Crystal; System; Functional; Remark; Result
gaseous GaCl2(NHtBu); -; PBE0-D3(BJ); -; "total dipole moment 3.15 D; HOMO energy level -7.32 eV; calculated E_LUMO − E_HOMO 6.20 eV; zero point energy 369.1 kJ/mol; standard molar entropy at 298 K 455 J/(mol K); strongest infrared absorption peak, harmonic wavenumber 1252 cm-1"
gaseous Hf(OSi(OH)(OSiH3)2)(CH3O)2Cp; -; ωB97X-D3(BJ); -; permanent dipole moment 2.31 D
gaseous SiCl3(OSiMe3); -; PBE0-D3(BJ); -; "total dipole moment 2.56 D; HOMO energy level -8.59 eV; calculated E_LUMO − E_HOMO 8.14 eV; zero point energy 320.0 kJ/mol; standard molar entropy at 298 K 503 J/(mol K); strongest infrared absorption peak, harmonic wavenumber 1110 cm-1"
gaseous InMe2(GeH3); name: (germyl)dimethylindium; ωB97M-V without VV10//ωB97X-D3(BJ); -; total dipole moment 1.30 D
gaseous Mo(C5H8N2)2(C5H7N2)2(NtBu)2 (C5H8N2 has SMILES Cc1cc(C)[nH]n1, C5H7N2 has SMILES Cc1cc(C)[n-]n1); from the crystal with space group Pc, 2 formula units per primitive cell; rev-vdW-DF2; -; "total dipole moment 1.83 D; mean Mo–N bond distance 2.097 Å"
gaseous Ca(C2H12B2N)2(dme) (C2H12B2N has SMILES [BH3-][N+]([BH3-])(C)C); from the crystal with space group P-1, 4 formula units per primitive cell; rev-vdW-DF2; -; "total dipole moment 5.93 D; mean Ca–O bond distance 2.448 Å; mean Ca–B bond distance 2.733 Å"
gaseous RuCl4; -; ωB97X-D3(BJ); a ground state's spin is unsure; permanent dipole moment 0.01 D
gaseous [BMe2Cl]2; -; PBE0-D3(BJ); -; "total dipole moment 0.09 D; HOMO energy level -8.29 eV; calculated E_LUMO − E_HOMO 7.50 eV; zero point energy 411.3 kJ/mol; standard molar entropy at 298 K 497 J/(mol K); strongest infrared absorption peak, harmonic wavenumber 1102 cm-1"